First-principles data

compound & symmetry & theory & directionally averaged hole effective mass (harmonic mean) [mₑ] & GH [GPa] & E_Hill [GPa] & VRH Poisson's ratio & speed of sound (longitudinal, polycrystalline) [km s⁻¹] & isotropic aggregate VS [km s⁻¹] \\
\hline
orthorhombic Mg2HgSe2Te & Cmc2_1 & PBEsol & 0.335 & 13.38 & 36.47 & 0.363 & 3.495 & 1.619 \\